First-principles data

Hf₄Zr₂FeAs₂ [Amm2, #38], [010] axis strained uniaxially by -2% | hybrid DFT (HSE06) | density of electronic states g(E) within roughly 0.2 eV on either side of the Fermi level: 0.515 states/eV per atom | total energy per atom referenced to zero strain: 4.658 meV/atom | uniaxial stress (+ tensile, − compressive): -3.978 GPa
Ti₅Ir [P4/mmm, #123] | hybrid DFT (HSE06) | density of electronic states g(E) within roughly 0.2 eV on either side of the Fermi level: 0.791 states/eV per atom
NiCu₃Al [I4mm, #107] | DFT (LDA) | density of electronic states g(E) within roughly 0.2 eV on either side of the Fermi level: 0.431 states/eV per atom
Ti₂NiLi₅ [I4/mmm, #139] | DFT-PBEsol | density of electronic states g(E) within roughly 0.2 eV on either side of the Fermi level: 0.733 states/eV per atom
CuZnO₂ [P3m1, #156] | PBEsol+D3(BJ) | density of electronic states g(E) within roughly 0.2 eV on either side of the Fermi level: 0.677 states/eV per atom | avg. Fermi velocity v_F: 2.171 10⁵ m/s
NaBiTa₂O₆ [Fm3̄m, #225] | r2SCAN+rVV10 | density of electronic states g(E) within roughly 0.2 eV on either side of the Fermi level: 0.354 states/eV per atom
ZrSn2Te6 [P-3m1] | SG4 | density of electronic states g(E) within roughly 0.2 eV on either side of the Fermi level: 0.388 states/eV per atom
VPt2Se6 [P-3m1], on the lattice of VPt2S6 | rev-vdW-DF2 | density of electronic states g(E) within roughly 0.2 eV on either side of the Fermi level: 0.431 states/eV per atom | electron spin polarization in an energy window around E_F: 40.82 % | highest spin moment of any atom: 1.151 Bohr magnetons
Ti₂MoPd [P4/mmm, #123] | DFT-PBEsol | density of electronic states g(E) within roughly 0.2 eV on either side of the Fermi level: 0.683 states/eV per atom | avg. Fermi velocity v_F: 3.249 10⁵ m/s | arithmetic mean of the Voigt and Reuss shear moduli: 52.23 GPa | Young's modulus E in the Hill approximation: 142.8 GPa | stiffness matrix element C13: 119.2 GPa | stiffness matrix element C33: 284.9 GPa
InGa2BSb4 [R3m], at 1 GPa | hybrid DFT (HSE06) | density of electronic states g(E) within roughly 0.2 eV on either side of the Fermi level: 0.035 states/eV per atom
VCoGe2 [P4/nmm], +1% biaxial strain in the (001) plane | hybrid DFT (HSE06) | density of electronic states g(E) within roughly 0.2 eV on either side of the Fermi level: 0.389 states/eV per atom | total energy per atom referenced to zero strain: 2.570 meV/atom | mean in-plane stress (negative in compression): 3.103 GPa
Ga4N2PAs [Cm] | DFT (r2SCAN) | density of electronic states g(E) within roughly 0.2 eV on either side of the Fermi level: 0.088 states/eV per atom
CaAuZn₂Ga [I4mm, #107], with the lattice vectors of SrAuZn₂Ga | MGGAC | density of electronic states g(E) within roughly 0.2 eV on either side of the Fermi level: 0.443 states/eV per atom
Ti₃NO₂ [P3̄m1, #164] | DFT-PBEsol | density of electronic states g(E) within roughly 0.2 eV on either side of the Fermi level: 0.519 states/eV per atom
Hf2ZrN2 [R3m], at 5 GPa | r2SCAN-L | density of electronic states g(E) within roughly 0.2 eV on either side of the Fermi level: 0.320 states/eV per atom
NiAgGa₄ [P4/mmm, #123], [001] axis strained uniaxially by -2% | DFT (LDA) | density of electronic states g(E) within roughly 0.2 eV on either side of the Fermi level: 0.349 states/eV per atom